DFT results

When an In atom (bonded to 6 O; 3.70 Å from the defect) at an O vacancy (charge 0; the missing O was bonded to 1 In, 1 Ga and 2 Zn; nearest metals Ga at 1.4 Å, Zn at 1.6 Å, Zn at 1.7 Å, In at 2.7 Å and Zn at 3.3 Å) in amorphous In-Ga-Zn oxide (In:Ga:Zn = 5:1:6) is calculated with DFT (r2SCAN) (remark: such values missed their lab check, which had only other elements; a learned potential made the glass), the quadrupole coupling constant C_Q of ¹¹⁵In is 250 MHz and the η_Q is 0.49.
We ran HSE06 on r²SCAN geometries on an O atom (bonded to 2 In and 1 Ga; 3.17 Å from the defect) at interstitial H (charge -1; as H on metal; nearest metals In at 1.8 Å, In at 2.1 Å, In at 2.8 Å, In at 2.9 Å and In at 3.5 Å) in a-InGaO (In:Ga = 3:1) (remark: such values missed their lab check; a learned potential made the glass; usually not the lowest form at this charge) and found that its nuclear quadrupole coupling constant C_Q of ¹⁷O is 5.21 MHz.
We ran DFT (r2SCAN) on an O atom (bonded to 3 Ga; 2.63 Å from the defect) at an O vacancy holding one H (charge -1; as H on metal; the missing O was bonded to 1 In and 2 Ga; nearest metals Ga at 1.8 Å, In at 2.1 Å, Ga at 2.1 Å, Ga at 3.4 Å and Ga at 3.6 Å) in amorphous In-Ga oxide (In:Ga = 1:5) (remark: not checked against measurements; a learned potential made the glass; metals trap two of the electrons, and in HSE06 such forms are almost never as stable as charge +1; without the cell's charged background, about 0.2 eV higher per unit of positive charge; with the core hole its sign may differ) and found that its initial-state chemical shift of the O 1s binding energy from its mean in the defect-free film is -0.46 eV and its initial-state ΔBE(O 1s) vs. the same atom without the defect is 0.21 eV.
When an O atom (neighbours Zn at 1.83 Å (which has 3 O), Zn at 1.97 Å (5 O), In at 2.04 Å (4 O); 2.59 Å from the defect) at an O vacancy (charge +2; the missing O was bonded to 1 In and 3 Zn; nearest metals Zn at 1.9 Å, Zn at 2.3 Å, Zn at 2.4 Å, In at 2.5 Å and In at 3.3 Å) in a-InZnO (In:Zn = 2:1) is calculated with r²SCAN with a full core hole (remark: such values missed their lab check; a learned potential made the glass), the O K-edge absorption onset shift relative to the same atom without the defect is 0.15 eV and the ΔE_centroid (O K-edge XAS, relative to the same atom without the defect) is -0.29 eV.
We ran rev-vdW-DF2//r²SCAN+rVV10 on the reaction Ti* + 2 In(CH3)3(g) → [2 In in Ti's place, with 2 CH3 adsorbed]* + Ti(CH3)4(g) at a top Ti atom (originally bonded to 5 O) on bare anatase TiO2(101) (1.55 nm² cell) (remark: not checked against measurements; a state may be metastable) and found that its ΔE_conv is 2.41 eV.
We ran r²SCAN+rVV10 on the reaction Ti-O + HCl → Ti-Cl + H-O of one molecule with one Ti-O bond in SrTiO3 (amorphous) (at one 1.83 Å bond picked as typical, with the attacked Ti bonded to 5 O, and the leaving O to 2 Ti and 2 Sr at angles of 90°, 94° and 129° to the bond, in the product) (remark: a learned potential made the glass; other bonds change too; the molecule falls apart with no barrier; the attacked bond doesn't fully break) and found that its separation between the Ti under attack and the departing O is 2.11 Å, its distance of the molecule's chlorine atom from the attacked titanium atom is 2.53 Å, its distance d(Cl–H) between the molecule's Cl and the H being transferred is 3.71 Å and its O(leaving)–H(transferred) distance is 1.04 Å.
We ran r²SCAN molecular dynamics on the recoil ejection of H from the surface of surface formed when 6.8 H atoms per nm² are added to clean Si(100) with p(2×2) dimer buckling (kick along the outward normal to the H atom, which has 1 H-Si bond to the surface and is outermost, 1.18 nm² cell at 0 K, one trajectory after a recoil of 3.707 eV) and found that its sphere-integrated magnetic moment on the H after 2.13 fs is 0.00 Bohr magnetons, its sphere-integrated magnetic moment on the H after 4.92 fs is 0.00 Bohr magnetons, its sphere-integrated magnetic moment on the H after 9.08 fs is 0.32 Bohr magnetons and its sphere-integrated magnetic moment on the H after 15 fs is 0.36 Bohr magnetons.
We ran DFT (r2SCAN) on lithium on the silicon site in cubic Ni3Si (No. 221) and found that its net Bader charge of lithium is 0.83 e, its Li site moment, m(Li) is 0.01 Bohr magnetons, its V_rel is 0.7 Å^3 and its nearest Li–Ni separation is 2.48 Å.
When an N atom (in C2H6N; bonded to 2 C, and to Ti of the surface) of the adsorbed product of the step ZrCp(NMe2)3 → Zr(C5H5)(NMe2)2* + NMe2* on clean (100) surface of TiN (coverage 0.86 per nm²) is calculated with RPBE ΔSCF on r²SCAN+rVV10 geometries (remark: not checked against measurements; the program warned about the relaxation's electronic state; the product may have lower forms; the hole is probably overscreened in this small cell), the core-level N 1s binding-energy shift (relative to N bonded to 2 C and Zr in gaseous ZrCp(NMe2)3, a mean over 3 such atoms, after adding the adsorbate-free surface's work function) is -2.20 eV.
When an O atom (bonded to 2 In and 2 Zn; 3.28 Å from the defect) at an O vacancy with one H 2.9 Å away (charge -1; as H on metal; the missing O was bonded to 1 In and 2 Ga; the metals nearest to the vacant site are Ga at 1.4 Å, Ga at 1.6 Å, In at 2.2 Å, Ga at 2.8 Å and Ga at 3.5 Å) in amorphous oxide with a metal composition of In:Ga:Zn = 2:3:1 is calculated with DFT (r2SCAN) (remark: such values missed their lab check; a learned potential made the glass; metals trap two of the electrons, and in HSE06 such forms are almost never as stable as charge +1), the nuclear quadrupole coupling constant C_Q of ¹⁷O is 2.61 MHz and the η_Q is 0.69.
We ran TASK on r²SCAN+rVV10 geometries on S-doped 2H-WSe2 (P63/mmc) with 1% of Se sites substituted (3.2×10²⁰ cm⁻³) (bulk layered crystal, periodic array of neutral dopants, at the undoped r2SCAN+rVV10 lattice, no spin-orbit coupling) (remark: not checked against measurements) and found that its shift of the valence band maximum on doping, referenced to the host atomic cores is 0.004 eV, its unfolded weight at the valence band edge E_v is 100 %, its atom-projected weight of S at the valence band edge E_V is 0.4 %, its conduction-band shift ΔE_c relative to the undoped crystal, aligned at the host cores is 0.004 eV, its spectral weight retained by the conduction band edge is 100 % and its CBM weight on S is 0.2 %.
We ran r²SCAN+rVV10 + transition-state theory with a kT/h prefactor on a Si DB backed by three Si atoms near the Si(001)/Al2O3 interface (0.5 Å into the Si from interface 2, the lower (001) face of Si against Al2O3, total charge 0, reaction: Si-H + H2O → Si-OH + H2) (remark: one path at one site in one model; not checked against measurements) and found that its zero-point-corrected log10 of the reverse reaction rate in s⁻¹ at 125 °C is -14.1 and its zero-point-corrected log10 of the reverse reaction rate in s⁻¹ at 400 °C is -2.8.
When the bond scission of adsorbed CH2CH2N(CH2)CH2 that gives CH2CH2NCH2* and CH2* on the Al-terminated (10-11) surface of Ni2Al3 is calculated with rev-vdW-DF2 (remark: this method missed its lab check), the E_a from the adsorbed reactant is 1.54 eV.
We ran PBEsol on HSE06 geometries on a pair made of a sodium interstitial defect and aluminum on the silicon site in alpha-quartz SiO2 (charge -1, spin 1/2, about C1 symmetry) (remark: this charge is never the stable one) and found that its spin population summed over all Al atoms is 0.00 electrons, its spin population summed over all Na atoms is 0.01 electrons, its spin population summed over all O atoms is 0.46 electrons and its spin population summed over all Si atoms is 0.53 electrons.
When the hydrogen-containing Σ = 7 (321)[-111] symmetrical tilt boundary in face-centred cubic Ir (interstitial, 1.21 solute atoms per nm²) is calculated with r²SCAN + Landauer transport (remark: this method missed its lab check on pure metals' clean boundaries; may not be converged), the added area-specific resistance vs. the undoped boundary is -0.031 fΩ m², the resistance-area product is 0.724 fΩ m², the electron reflection coefficient R (mean) is 59.2 % and the areal Landauer conductance is 0.8174 ×10¹⁵ S/m².
We ran PBEsol on r²SCAN+rVV10 geometries on perovskite KNbO3 ((111) film at +2% biaxial strain, space group Cm, pseudocubic axes a ≤ b ≤ c) (remark: this method missed its lab check) and found that its a-axis high-frequency permittivity ε_∞ is 5.24, its high-frequency dielectric constant along b is 5.24 and its ε^∞_cc is 5.24.
We ran optB88-vdW on rev-vdW-DF2 geometries on an ordered monolayer of the carboxylic acid C9H18O2 (R-COOH → RCOO* + ½ H2, R = octyl) on clean Pt(111) (remark: not checked against measurements; a small difference, which magnifies errors) and found that its grafting energy per additional molecule between grafting densities of 3.75 and 4.28 nm⁻² (negative = favourable) is -1.3 eV and its grafting energy per additional molecule between grafting densities of 4.28 and 5.00 nm⁻² (negative = favourable) is -1.3 eV.
We ran HSE06 ΔSCF on r²SCAN geometries on a Ga atom (with a share of the trapped electrons; neighbours O at 1.94, 1.98 and 2.00 Å; nearest metal Zn at 2.49 Å; 4.29 Å from the defect) at interstitial H (charge -1; as a hydroxyl; nearest metals Zn at 2.4 Å, Zn at 2.5 Å, Zn at 2.6 Å, Zn at 2.7 Å and In at 2.8 Å) in amorphous oxide with a metal composition of In:Ga:Zn = 1:1:2 (remark: not checked against measurements; a learned potential made the glass; it may ionize in a larger cell; metals trap two of the electrons, and in HSE06 such forms are almost never as stable as charge +1; without the cell's charged background, about 0.2 eV higher per unit of positive charge) and found that its ΔBE(Ga 2p) relative to the Ga mean in the defect-free film is -0.79 eV.
When Ni at the Ir/SiO2 coincidence phase boundary, (111) plane of Ir against the O-terminated (0001) plane of α-quartz SiO2 (most stable site, one solute atom per 0.83 nm², matched at 13:4 surface cells, rotated by 13.9°, SiO2 strained by -0.4% and -0.4%) is calculated with DFT (r2SCAN) (remark: an idealized interface, with no sites tried inside the SiO2; the partner has distorted), the closest Ni-O separation at the solute atom is 1.86 Å, the closest Ni-Ir separation at the solute atom is 2.42 Å, the Bader charge of the nickel solute is 0.89 e, the Hirshfeld spin moment of the Ni solute is 0.00 Bohr magnetons and the Voronoi cell volume of the Ni solute is 10.7 Å^3.
When the reaction HCOOH* → HCOO* + H* on Ru(10-15) precovered with 1.2 dmbd per nm² (1.69 nm² cell, dmbd: 2,3-dimethylbutadiene) is calculated with optB88-vdW//rev-vdW-DF2 (remark: the same calculation in rev-vdW-DF2 missed its lab check on clean surfaces' barriers), the reverse activation barrier from the separately adsorbed products is 1.79 eV.
We ran PBEsol at r²SCAN's lattice on Be on Ga's site next to Ti on Ga's site in beta-Ga2O3 (C2/m) (charge 0, at a 4-fold site of Ga and a 6-fold site of Ga, C1 symmetry) and found that its average distance between the defect Be atom and 2 neighboring O atoms is 1.628 Å.
We ran DFT (r2SCAN) on an O atom (bonded to 1 In and 2 Ga; 2.81 Å from the defect) at an O vacancy with one H 2.8 Å away (charge -1; as H on metal; the missing O was bonded to 4 In; the metals nearest to the vacant site are In at 1.7 Å, In at 2.0 Å, In at 2.2 Å, In at 2.4 Å and Ga at 3.4 Å) in amorphous oxide with a metal composition of In:Ga:Zn = 3:2:1 (remark: such values missed their lab check; a learned potential made the glass; it may ionize in a larger cell; metals trap two of the electrons, and in HSE06 such forms are almost never as stable as charge +1) and found that its nuclear quadrupole coupling constant C_Q of ¹⁷O is 4.91 MHz and its η_Q is 0.51.
When heavily lead-doped ZnO (P63mc, 2.78% of the zinc replaced, 1.2×10²¹ dopant atoms/cm³) (periodic array of neutral dopants, at the undoped r2SCAN lattice, no spin-orbit coupling) is calculated with HSE06 on r²SCAN geometries (remark: not checked against measurements; the conduction band edge is ill-defined), the dopant-induced shift of the lowest CBM sublevel is -1.744 eV, the spectral weight of the lowest level of the split conduction band edge is 30 %, the conduction band edge shift ΔE_c on doping (second-lowest split level) is 0.480 eV and the spectral weight (split conduction band edge, 2nd-lowest level) is 68 %.
When isolated Co_ad on Rh(111) with a 1/4 ML C adlayer is calculated with transition-state theory on r²SCAN+rVV10 with PBEsol's prefactor (remark: not checked against measurements; the search for paths was incomplete; the slab's magnetism may be an artefact; the added element's arrangement is assumed), the hopping rate per path in the easiest direction at 25 °C is 8.3e-08 s⁻¹, the hopping rate per path in the easiest direction at 100 °C is 0.00085 s⁻¹, the hopping rate per path in the easiest direction at 250 °C is 32 s⁻¹ and the hopping rate per path in the easiest direction at 400 °C is 11000 s⁻¹.
We ran PW6B95-D3(BJ)//ωB97X-D3(BJ) on the gas-phase abstraction by Cl from Rh(N,N'-dimethylacetamidinate)(CO)2, giving Rh(CH3NC(CH3)NCH2)(CO)2 + HCl (Me-amd: N,N'-dimethylacetamidinate) (remark: the same calculation in ωB97M-V missed its lab check on transition metals' reaction enthalpies) and found that its ΔH of reaction at 298 K is -79.4 kJ/mol.
We ran PBEsol on HSE06 geometries on a pair made of a fluorine interstitial defect and magnesium on the gallium site in GaN (charge -1, spin 1/2, about Cs symmetry, nucleus: Mg with 1 F at 1.85 Å and 3 N at 2.00 to 2.04 Å, part of the defect, 2.88 Å from the atom with the most spin) and found that its ²⁵Mg nuclear quadrupole coupling constant is 21.9 MHz and its N↑ − N↓ in the atom's Voronoi cell is 0.003 electrons.
We ran PBEsol on HSE06 geometries on a pair made of oxygen on the arsenic site and arsenic on the gallium site in GaAs (charge 0, spin 1/2, about C3v symmetry, nucleus: Ga with 4 As at 2.45 to 2.49 Å, 6.82 Å from the atom with the most spin, mean of 6 alike) (remark: this charge is never the stable one; the cell is far too small for this state) and found that its N↑ − N↓ in the atom's Voronoi cell is 0.013 electrons.
When tetragonal (P42/nmc) Hf0.5Zr0.5O2 with Sr on 3.12% of the cation sites and Ta on 6.25% of the cation sites (stress-free, one quasi-random Zr15Hf14Ta2SrO64 cell) is calculated with r²SCAN+rVV10 (remark: the tetragonal cell is distorted, and is tetragonal only on average), the volume per cation is 33.61 Å^3.
When a single Ru adatom on the Ta(110) surface whose outermost layer is one-quarter Mn is calculated with transition-state theory on PBEsol (remark: not checked against measurements; the clean slab's structure differs between functionals; the added element's arrangement is assumed; the prefactor is assumed, and may be tenfold off), the surface exchange rate per path for the adatom at 25 °C is 1.8e+07 s⁻¹, the surface exchange rate per path for the adatom at 100 °C is 2e+08 s⁻¹, the surface exchange rate per path for the adatom at 250 °C is 3.2e+09 s⁻¹ and the surface exchange rate per path for the adatom at 400 °C is 1.5e+10 s⁻¹.
We ran LAK on r²SCAN geometries on an O atom (bonded to 1 In, 1 Ga and 2 Zn; 3.44 Å from the defect) at an O vacancy holding one H (charge -1; as H on metal; the missing O was bonded to 1 Ga and 2 Zn; nearest metals Zn at 1.2 Å, Zn at 1.8 Å, Ga at 1.9 Å, Zn at 3.3 Å and Ga at 3.8 Å) in low-density amorphous structure of InGaZnO4 at 5.53 grams per cubic centimetre (remark: such values missed their lab check; a learned potential made the glass; it may ionize in a larger cell; metals trap two of the electrons, and in HSE06 such forms are almost never as stable as charge +1) and found that its nuclear quadrupole coupling constant C_Q of ¹⁷O is 1.99 MHz.
When the second transition state in the aqueous cleavage of the Si-N bond of Si(OSiH3)3-NHSiH3 (a cluster model of silicon oxynitride) by water (helped by NH3) (3 further explicit waters, etchant at 1 mol/L, associative path; at this point: H transfer) is calculated with ωB97M-V/SMD//B3LYP-D4, the Wiberg bond order between the central Si and the leaving N is 0.78, the IAO partial charge of the central Si is 1.80 e and the net atomic charge of the leaving N from IAO population analysis is -1.17 e.
When cleavage on the (111) plane of cubic MgAl2O4 (No. 227) (spinel structure, cut between atomic planes 0.58 Å apart, with Mg outermost on one side and Al on the other) is calculated with DFT (r2SCAN), the rigid decohesion energy at an opening of 1.4 Å is 5.521 J m-2, the rigid decohesion energy at an opening of 1.9 Å is 6.427 J m-2, the rigid decohesion energy at an opening of 2.6 Å is 6.806 J m-2 and the rigid decohesion energy at an opening of 3.6 Å is 6.953 J m-2.